Simulation summary

We ran RPBE//rev-vdW-DF2 on the decomposition of adsorbed BH2N(C(CH3)(NCH3))(CH3) to adsorbed BHN(C(CH3)(NCH3))(CH3) and adsorbed H over Cu(111) (remark: the reactant is unbound in this method, so this means little) and found that its transition-state energy relative to the adsorbed reactant is 0.59 eV.

When the reaction CH2OH* → HCHO* + H* on Si-terminated C54-TiSi2(111) is calculated with optB88-vdW//rev-vdW-DF2 (remark: the same calculation in rev-vdW-DF2 missed its lab check), the transition-state energy relative to the adsorbed reactant is 0.70 eV.

When the reaction Ru(C2H5)Cp(CO)2* → RuCp(CO)2* + C2H5* on Ru(0001) precovered with 3.8 NH per nm² (in-plane cell area 1.59 nm²) is calculated with rev-vdW-DF2 (remark: this method missed its lab check on clean surfaces' barriers), the transition-state energy relative to the adsorbed reactant is 0.76 eV, the transition-state energy referenced to the vapor-phase reactant is -1.57 eV and the coverage-induced shift of the transition-state energy from its clean-surface value, both relative to the gas phase is 0.80 eV.

We ran r²SCAN+rVV10//rev-vdW-DF2 on Al–Cp bond cleavage in adsorbed Al(N(CH3)2)(Cp) that leaves both Al(N(CH3)2) and Cp bound to Al/Co-terminated CoAl(110) (remark: the same calculation in rev-vdW-DF2 missed its lab check; the slab's lower magnetic state isn't used) and found that its transition-state energy relative to the adsorbed reactant is 0.55 eV.

When the reaction Al(C2H5)(acac)* → Al(acac)* + C2H5* on Al/Ni-terminated NiAl(110) (acac: acetylacetonate) is calculated with optB88-vdW//rev-vdW-DF2 (remark: the same calculation in rev-vdW-DF2 missed its lab check), the transition-state energy relative to the adsorbed reactant is 0.86 eV.

We ran optB88-vdW//rev-vdW-DF2 on splitting of chemisorbed SiH3Br into adsorbed SiH3 and a bromine adatom on Si-terminated MoSi2(112) with the tetragonal structure (remark: the same calculation in rev-vdW-DF2 missed its lab check) and found that its transition-state energy relative to the adsorbed reactant is 0.30 eV and its transition-state energy referenced to the vapor-phase reactant is -0.16 eV.

When the surface reaction AlH2(CH2CHCH2)_ads → AlH(CH2CHCH2)_ads + H_ads on IrAl(110), Al/Ir termination is calculated with optB88-vdW//rev-vdW-DF2 (remark: the same calculation in rev-vdW-DF2 missed its lab check; a bond is so stretched that an adsorbate may be little more than its pieces), the transition-state energy relative to the adsorbed reactant is 0.14 eV.

When scission of a ring bond in cyclo[CCHCHCHCH]*, yielding CHCHCHCHC*, on Ir(111) is calculated with rev-vdW-DF2 (remark: this method missed its lab check), the transition-state energy relative to the adsorbed reactant is 0.88 eV.